DFT results

compound, symmetry, system, functional, remark, result
protolytic elimination of HF from WOF4 + H2O2 to form WO(OOH)F3 in the gas phase, -, -, transition-state theory with Eckart tunneling on PBE0-D3(BJ)//ωB97X-D3(BJ), the same calculation in ωB97M-V missed its lab check on rates, "log10 k at 100 °C (high-pressure limit, k in cm³ molecule⁻¹ s⁻¹) -18.4; log10 k at 200 °C (high-pressure limit, k in cm³ molecule⁻¹ s⁻¹) -17.4; log10 k at 300 °C (high-pressure limit, k in cm³ molecule⁻¹ s⁻¹) -16.8; log10 k at 400 °C (high-pressure limit, k in cm³ molecule⁻¹ s⁻¹) -16.3"
P-4m2 phase of InAlP2 with cadmium substituted for 3.12% of its aluminum atoms (3.4×10²⁰ dopants per cm³), -, "non-SOC calculation, ordered alloy host at its undoped r2SCAN lattice constants, periodic neutral impurity array", LAK on r²SCAN geometries, not checked against measurements, "E_V(doped) − E_V(undoped) with the host cores aligned 0.063 eV; spectral weight retained by the valence band edge 89 %; VBM weight on Cd 2.1 %; shift of the conduction band minimum on doping, referenced to the host atomic cores 0.026 eV; spectral weight P_Km(k) of the conduction band edge state 98 %; fraction of the conduction band edge state on cadmium 0.4 %"
4H-SiC, P63mc, "P on Si's site next to interstitial F, 4H polytype, charge +1, spin 1/2, on the quasi-cubic site of Si, about C1 symmetry, nucleus: F with 1 Si at 1.64 Å, part of the defect, 2.02 Å from the atom with the most spin", r²SCAN on HSE06 geometries, this charge is never the stable one; in a test radical the isotropic part was over 25% off the all-electron value, a_iso(¹⁹F) 712 MHz; axial component b of the fluorine-19 hyperfine interaction (A∥ = a_iso + 2b) 152 MHz
BN, -, "N primary knock-on atom (PKA), hexagonal BN structure, atom with 3 B neighbours, 192 atoms at 0 K, lattice from r2SCAN+rVV10, recoil direction [1 -0.27 -0.73 -0.74] (64° from a bond), passing 0.7 Å from the B atom 4.0 Å along the path, one run with a 29.7 eV recoil", r²SCAN molecular dynamics, -, PKA displacement magnitude Δr(t = 2.78 fs) 0.55 Å; PKA displacement magnitude Δr(t = 3.91 fs) 0.77 Å; PKA displacement magnitude Δr(t = 5.08 fs) 0.98 Å; PKA displacement magnitude Δr(t = 8.18 fs) 1.49 Å; PKA displacement magnitude Δr(t = 11.67 fs) 2.00 Å; PKA displacement magnitude Δr(t = 17.34 fs) 2.71 Å
P63mc GaN containing 2.7×10²¹ cm⁻³ of Hf_Ga substitutional defects (6.25% of Ga sites), -, "neutral dopants arranged periodically, fixed undoped r2SCAN cell, without spin-orbit interaction", HSE06 on r²SCAN geometries, not checked against measurements, ε_F − ε_c for rigid undoped-host bands at matched electron concentration 1.897 eV; rigid-band DOS at E_F of the host at the same n-type carrier concentration 3.6e+21 per eV per cm³
hydroxyl-terminated wurtzite ZnO(0001) with bridging OH at a surface density of 5.6 nm⁻², -, "surface Zn atom (bonded to 4 O; 1.3 Å below the adsorbate-free surface's top heavy atom) beside intact adsorbed trisilylamine, areal coverage of 0.92 per square nanometer", r²SCAN ΔSCF on r²SCAN+rVV10 geometries, "its lab check passed, but had no case like this; the slab has an unscreened polarization field; the slab's own field lowers the top's lines by roughly 0.2 eV against the substrate's; at best metastable, as a reacted form is lower; a bond of the surface opens", Zn 2p3/2 binding energy shift relative to the substrate peak 0.25 eV; initial-state contribution to the Zn 2p3/2 core-level shift relative to the substrate peak 0.06 eV
PtSi, Pnma, N at a vacancy of Pt near Pt on Si's site, DFT (PBEsol), "the crystal distorts easily, so it may depend on the cell; may depend on the cell's size", distance of the N defect from the nearest ideal Pt lattice position 1.27 Å
F-doped anatase TiO2 (I41/amd) with 0.781% of the O sites substituted (4.6×10²⁰ cm⁻³), -, "neutral dopants arranged periodically, fixed undoped r2SCAN cell, without spin-orbit interaction", LAK on r²SCAN geometries, not checked against measurements, impurity scattering potential for electrons (rms matrix element times cell volume) at q = 0.66 Å⁻¹ and 0.12 eV from the conduction band edge 4 eV Å³
Ta2Si, I4/mcm, "free-standing [001] NW (diameter 0.64 nm), wire stoichiometry Ta6Si4, 10 atoms in the 1D unit cell, temperature 300 K, axial current flow", DFT (r2SCAN), "not checked against measurements; magnetic here, unlike the bulk, perhaps spuriously; functionals differ widely on its moments", ballistic electrical conductance for a chemical potential shift of -0.2 eV 1.67 G₀; ballistic electrical conductance for a chemical potential shift of -0.1 eV 0.0767 G₀; ballistic electrical conductance for a chemical potential shift of +0.1 eV 0.0400 G₀; ballistic electrical conductance for a chemical potential shift of +0.2 eV 0.895 G₀
β-Ga2O3, C2/m, "O-site Br, defect charge +2, S = 1/2, O position (3 × Ga, d_avg = 1.91 Å), ~C1 point symmetry", hybrid DFT (HSE06), this charge is never the stable one, N↑ − N↓ summed over all Br atoms 0.25 electrons; N↑ − N↓ summed over all Ga atoms 0.00 electrons; N↑ − N↓ summed over all O atoms 0.75 electrons
reactant complex of the gas-phase protolysis Ir(CH2CHCHCH2)Cp + HCl → Ir(CH2CHCHCH2)Cl + CpH, -, multiplicity = 1, PW6B95-D3(BJ)//ωB97X-D3(BJ), not checked against measurements, enthalpy relative to the separated reactants at 298 K -30.8 kJ mol⁻¹
ZnInGaO4, R3m, "Zn-site Ir, ordered cell, q = +3, no phonon-electron scattering, n_def = 1e20 cm⁻³, isotropic average", PBEsol (partly with r²SCAN force constants) + T-matrix and Boltzmann transport, "the same calculation in r2SCAN missed its lab check on dopants that give free carriers; the defect's scattering is probably a little low; the real, disordered material conducts heat much less well; probably a little high, from the phonon mesh", "lattice thermal conductivity suppression (1 − κ_L/κ_L,0) at 300 K 32 %; added lattice thermal resistivity Δ(1/κ_L) at 300 K 21 m K/kW"
complex of one nitrogen vacancy and 2 hydrogen atoms near the interface of Si3N4 on the polar surfaces of GaN, -, "Ga-face (0001) GaN/a-Si3N4 interface 1, 5.1 Å into the Si3N4", HISS, one site in one model; includes a wider rearrangement of the stack; its rebonding leaves an atom further out short of a bond; the passivant doesn't stay bonded at the defect; not checked against measurements, "binding energy against dissociation into 2 free H atoms (positive = bound), with charge +3 conserved 7.00 eV; binding energy relative to 2 atomic H (positive if bound), E_F = 0 at the GaN VBM 7.00 eV"
amorphous phase of In-Ga-Zn-O with 2:3:1 cation stoichiometry, -, "O atom (bonded to 1 In and 2 Ga; 3.52 Å from the defect) at interstitial H (charge +1; as a hydroxyl; nearest metals Ga at 2.3 Å, Zn at 2.5 Å, In at 2.6 Å, Ga at 3.0 Å and In at 3.2 Å)", LAK on r²SCAN geometries, such values missed their lab check; a learned potential made the glass, ¹⁷O C_Q 4.74 MHz
amorphous phase of In-Ga-Zn-O with 10:1:1 cation stoichiometry, -, "In atom (bonded to 5 O; to 6 O without the defect; 3.82 Å from the defect) at interstitial H (charge +1; as a hydroxyl; nearest metals Zn at 2.5 Å, In at 2.8 Å, In at 2.9 Å, In at 3.0 Å and In at 3.0 Å)", DFT (r2SCAN), "not checked against measurements; a learned potential made the glass; the structure isn't a minimum in HSE06; includes a lasting rearrangement of the glass; without the cell's charged background, about 0.2 eV higher per unit of positive charge; with the core hole its sign may differ", "In 1s binding energy shift in the initial-state approximation, relative to the In mean in the pristine film -0.18 eV; In 1s binding energy shift without final-state effects, relative to the same atom in the absence of the defect 0.11 eV"
wurtzite CdSe, -, Cd-site vanadium, r²SCAN+rVV10 with HSE06 band edges, such peaks were too low in GaN; this method missed its lab check on levels, photoluminescence peak energy for radiative recombination of a valence-band hole with the defect in charge state 0 1.14 eV
the (22-43)[1-100] symmetric tilt grain boundary in hcp Zr, -, -, RPBE, not checked against measurements; may depend on the cell's size; the boundary is a wide layer, work of separation 2.68 J m⁻²
hydroxylated α-Al2O3 (0001) with a bridging OH density of 15.3 nm⁻², -, "reaction O-H* + BF3 → O-BF2* + HF (first ligand exchange), cell area 1.37 nm²", r²SCAN+rVV10, not checked against measurements, E(pre-reaction complex) − E(surface) − E(gas-phase reactant) -1.56 eV; reaction energy from separated reactants to separated products -0.17 eV; E(adsorbed products before desorption) − E(separated reactants) -0.96 eV; energy cost of releasing the product molecule from the surface into the gas phase 0.79 eV
rutile GeO2, P42/mnm, "As on Ge's site, net spin 1 μB at charge 0 and 0 μB at charge -1", hybrid DFT (HSE06), one charge is never the lowest (negative U), "generalized coordinate change ΔQ, charge states 0/-1 1.32 amu^½ Å; peak atomic displacement for the 0/-1 charge-state pair 0.11 Å"
Ni at the coincidence boundary between Rh (111) and TiN (001), -, "1 solute per 1.00 nm², 16:11 surface unit cell match, twist angle 4.3°, TiN strain 2.4% and -0.8%", DFT (PBEsol), "the same calculation in r2SCAN missed its lab check; an idealized interface, with no sites tried inside the TiN", "ΔW_sep per solute atom (Rice-Wang), solute on the TiN fracture surface, negative for embrittlement 2.17 eV"
aqueous silicon–hydrogen bond oxidation in the Si(SiH3)3–H cluster model of Si with H2O2 as the oxidizer, -, "extra explicit H2O: 3, etchant: 1 mol/L, path: alternative to lowest found, mechanism: multistep oxidation", PBE0-D3(BJ)/SMD//B3LYP-D4, this method missed its lab check, "overall free-energy barrier ΔG‡ (25 °C, largest climb from the reactants or any earlier minimum) 140.0 kJ mol⁻¹"
"clean (010) face of orthorhombic NiSi (Pnma, shortest axis b)", -, "I atom (bonded to Si, and to Si of the surface) of intact adsorbed SiI4, areal coverage of 0.89 per square nanometer", PBEsol ΔSCF on r²SCAN+rVV10 geometries, "not checked against measurements; the thin slab distorts; the surface is metastable, as it has a lower form; partly dissociated, with a bond stretched by over 18%; at best metastable, as a reacted form is lower", ΔBE(I 3d5/2) vs. I bonded to Si in SiI4(g) (adsorbate-free surface work function Φ added) -1.93 eV
diamond cubic Si, Fd-3m, "Bi on Si's site next to Pt on Si's site, charge 0, spin 1/2, about Cs symmetry, nucleus: Si with 3 Si at 2.34 Å and 1 Bi at 2.63 Å, 4.43 Å from the atom with the most spin", hybrid DFT (HSE06), the ground state is unsure; the isotropic part lacks core polarization, smallest-magnitude principal value of the ²⁹Si hyperfine tensor -8.10 MHz; ²⁹Si principal hyperfine coupling constant (intermediate in magnitude) -9.10 MHz; ²⁹Si A-tensor eigenvalue of greatest magnitude -30.6 MHz
AlN, -, "Ga–vacancy defect pair (Ga_Al–v_Al), spin magnetic moments of 3 and 2 μB in charge states 0 and -1, respectively", DFT (r2SCAN), this method missed its lab check, acceptor ionization energy (1-/0) 1.51 eV; transition level ε(1-/0) measured down from the CBM 3.40 eV